| crystal | symmetry | case | theory | result |
|---|---|---|---|---|
| LaYH4 | No. 123 | superlattice with a 1 + 1 repeat | vdW-DF-C09 | density of states within about 0.4 eV of the Fermi level 0.273 states/eV per atom |
| In3Al2SbTe6 | No. 12 | - | hybrid DFT (HSE06) | density of states within about 0.4 eV of the Fermi level 0.176 states/eV per atom; energy of mixing from InSbTe2 and InAlTe2 in the R-3m structure 10.43 meV/atom |
| TiMoN | No. 129 | - | DFT (r2SCAN) | density of states within about 0.4 eV of the Fermi level 0.524 states/eV per atom |
| Pt5Pd | No. 10 | - | optB88-vdW | density of states within about 0.4 eV of the Fermi level 1.501 states/eV per atom |
| Sc3HfNb2P6 | C2/m | - | AM05 | density of states within about 0.4 eV of the Fermi level 0.404 states/eV per atom |
| GeP2 (germanium diphosphide) | No. 205 | - | hybrid DFT (HSE06) | density of states within about 0.4 eV of the Fermi level 0.175 states/eV per atom |
| CuAuSn | P42/mmc | - | DFT (r2SCAN) | density of states within about 0.4 eV of the Fermi level 0.357 states/eV per atom; highest zone-centre vibration of the computed cell 201.3 cm⁻¹ |
| HfTi3Zr4N2 | No. 69 | - | DFT-PBEsol | density of states within about 0.4 eV of the Fermi level 0.935 states/eV per atom; shear modulus (Hill average) 77.09 GPa; Young's modulus (Hill average) 197.9 GPa; highest zone-centre vibration of the computed cell 543.4 cm⁻¹; energy of mixing from Hf2Zr2N and Ti2Zr2N in the P4/mmm structure 5.879 meV/atom; Poisson's ratio (Hill average) 0.283 |